Computed values

formula, space group, case, functional, result, measured
wurtzite LaN, #186, -, WC, calculated smallest direct gap 1.454 eV, -
Zn2HfO4, C2/m, -, r2SCAN+D3(BJ)-ATM, hole mass (harmonic mean over directions) 1.067 m_e, -
trigonal In3Ga3Sb5As, #156, -, HSE12, calculated band gap 0.27 eV, -
tetragonal SrBe2N2, #140, -, r2SCAN meta-GGA, shear modulus (Hill average) 76.07 GPa; Young's modulus (Hill average) 186.3 GPa; elastic constant C11 284.6 GPa; elastic constant C12 159.7 GPa; elastic constant C13 29.77 GPa, -
CaSnZnSb2, Cmc21, -, HSE03, calculated band gap 0.00 eV, -
cubic perovskite RbMgCl3, -, -1% (110) biaxial strain, r2SCAN meta-GGA, static permittivity 8.1, -
Heusler ScPd2In, -, -, DFT-LDA, calculated band gap 0.00 eV, -
trigonal Mg2In2Se5, #164, -, HSEsol, calculated smallest direct gap 1.395 eV, -
trigonal LiCdBiF6, #143, -, SevenNet-0 (machine-learned potential), volume 12.5 Å³/atom, -
cubic SrAg4In, #216, with the lattice vectors of SrPt4In, rev-vdW-DF2, calculated band gap 0.00 eV, -
monoclinic SrCaSe4, #13, -, SCAN+rVV10, mean electron mass 0.49 m_e, -
tetragonal B2PAs, #115, +1.5% (100) biaxial strain, GFN1-xTB (tight binding), calculated band gap 1.53 eV, -
orthorhombic Hf4NiZn, #65, -, PBEsol+DMFT, calculated band gap 0.00 eV, -
monoclinic Mg2HfTiN4, #10, "uniaxial [001] strain of +1.5%, laterally clamped", B3PW91, calculated smallest direct gap 2.020 eV, -
trigonal NaSnAs, #156, -, MS2, volume 27.2 Å³/atom, -
orthorhombic AuCu, #59, -, DFT-LDA, density of states within about 0.2 eV of the Fermi level 0.264 states/eV per atom; mean Fermi velocity 10.28 10⁵ m/s, -
tetragonal K2TlVSe4, #121, -1% axial strain in the [001] direction, HSE06 hybrid DFT, volume 31.1 Å³/atom, -
pirquitasite (Ag2ZnSnS4), #82, at a pressure of 4 GPa, HSE06 hybrid DFT, calculated smallest direct gap 1.756 eV, -
K2MgH4, I4/mmm, -, HSE06 hybrid DFT, calculated smallest direct gap 4.932 eV, -
rhombohedral Cs, #166, -, GGA-PBEsol, density 2.022 g/cm³; mean distance to the nearest neighbour 5.331 Å; lattice constant a 5.397 Å; lattice constant c 12.98 Å; mean distance from the Cs site to its 12 nearest neighbours 5.364 Å, Cs (Im-3m): density = 1.87 g/cm³ (293 K)
cubic Rh6Al2B, #225, -, PET-MAD-S 1.6 (machine-learned potential), energy of formation -0.61 eV/atom, -
tetragonal SrScSb, #139, -, HSE06 hybrid DFT, energy of formation -0.91 eV/atom, -
orthorhombic Si4C3Ge, #25, +1% (001) biaxial strain, rev-vdW-DF2, volume 12.6 Å³/atom, -
trigonal Ba2NiPt2, #164, -, HISS, elastic constant C33 30.13 GPa; elastic constant C44 1.98 GPa; highest zone-centre vibration of the computed cell 218.1 cm⁻¹; energy of mixing from Ba2Ni3 and Ba2Pt3 in the P-3m1 structure -34.71 meV/atom; Poisson's ratio (Hill average) 0.301, -